Computed values

We ran DFT (r2SCAN) on interstitial H in HfZrO4 (Pc) (polar orthorhombic phase, Hf and Zr in alternate (001) planes, charge -1, C1 symmetry, local vibrational mode: the 3rd highest of 3) and found that its fraction of the mode's kinetic energy localized on the defect's H atom is 0.90, its modal KE fraction (O neighbour, 2.15 Å from defect H) is 0.04 and its modal KE fraction (O neighbour, 2.29 Å from defect H) is 0.02.

When a H–C defect pair (H<sub>i</sub>–C<sub>i</sub>) in diamond cubic silicon (charge 0, C1 symmetry, local vibrational mode: the 6th highest of 7) is calculated with DFT (r2SCAN), the modal KE fraction (nearby Si, 3rd highest value of 3) is 0.03.

When a B dopant on a Hf site (BHf) in monoclinic hafnium dioxide (charge -1, C1 symmetry, local vibrational mode: the highest of 3) is calculated with DFT (r2SCAN), the fraction of the mode's kinetic energy localized on the defect's B atom is 0.74, the modal KE fraction (O neighbour, 1.36 Å from defect B) is 0.18 and the modal KE fraction (O neighbour, 1.38 Å from defect B) is 0.06.

We ran DFT (r2SCAN) on P on Ge's site next to interstitial F in diamond-cubic Ge (Fd-3m) (at the measured lattice, charge 0, C3v symmetry, local vibrational mode: the 2nd highest of 2, shared by the defect's F and P) (remark: the cell may be too small) and found that its fraction of the mode's kinetic energy localized on the defect's P atom is 0.50, its fraction of the mode's kinetic energy localized on the defect's F atom is 0.16, its largest single-atom fractional contribution to the mode kinetic energy among the 3 Ge neighbors 2.41 Å away from the P of the defect is 0.06, its 2nd largest fractional contribution to the mode kinetic energy among the 3 Ge neighbours 2.41 Å away from the P of the defect is 0.06, its mode KE fraction on one Ge at 2.41 Å from defect P (3rd highest of 3 values) is 0.06 and its angle between ⟨111⟩ and the displacement of the defect P atom is 0 °.

We ran DFT (r2SCAN) on a H–H defect pair (H<sub>i</sub>–H<sub>i</sub>) in α-aluminium oxide (R-3c) (charge +2, C1 symmetry, local vibrational mode: the 2nd highest of 6, mainly a stretch of O-H) and found that its fractional contribution of one of the defect's two hydrogen atoms to the kinetic energy of the mode is 0.93, its modal KE fraction (O neighbour, 0.99 Å from defect H) is 0.06 and its inclination to the c axis of the motion of one atom of the defect's hydrogen pair is 38 °.

We ran DFT (r2SCAN) on a N–F defect pair (NO–FO) in wurtzite zinc(II) oxide (charge 0, Cs symmetry, local vibrational mode: the highest of 4, mainly a stretch of Zn-N) and found that its fraction of the mode's kinetic energy localized on the defect's N atom is 0.87, its mode KE fraction on one Zn (1.88 Å from defect N) is 0.07 and its polar angle θ of the displacement relative to c (defect N) is 83 °.

When a H–F defect pair (H<sub>i</sub>–F<sub>O</sub>) in monoclinic zirconium oxide (charge 0, at a 3-fold site of O, C1 symmetry, local vibrational mode: the 3rd highest of 3) is calculated with DFT (r2SCAN), the fraction of the mode's kinetic energy localized on the defect's H atom is 0.81, the modal KE fraction (O neighbour, 2.19 Å from defect H) is 0.07 and the modal KE fraction (O neighbour, 2.26 Å from defect H) is 0.06.

When a C dopant on an O site (CO) in bixbyite indium sesquioxide (Ia-3) (charge +2, C1 symmetry, local vibrational mode: the highest of 3, mainly a stretch of O-C) is calculated with DFT (r2SCAN), the fraction of the mode's kinetic energy localized on the defect's C atom is 0.63, the modal KE fraction (O neighbour, 1.27 Å from defect C) is 0.36 and the angle between ⟨110⟩ and the displacement of the defect C atom is 19 °.